DFT results

Calculations on the Sr2CN2F2 (10-11) surface (space group P-3m1) (9.6 Å slab) with SCAN+rVV10 (remark: doubtful: it includes the strain energy of another functional's geometry) yield a surface energy σ of 0.48 J/m^2.
With r²SCAN, we obtain for the CuPt4Nb5 (110) surface (space group P4/mmm) (3.9 Å slab) a surface energy σ of 2.34 J/m^2.
Calculations on the Ti3Hf2Ge4 (100) surface (space group P21/c) (12.9 Å slab) with PET-OMAD-S (machine-learned potential) yield a surface energy σ of 1.78 J/m^2.
With r²SCAN, we obtain for the IrNbMg2 (110) surface (space group F-43m) (9.0 Å slab) a surface energy σ of 1.74 J/m^2.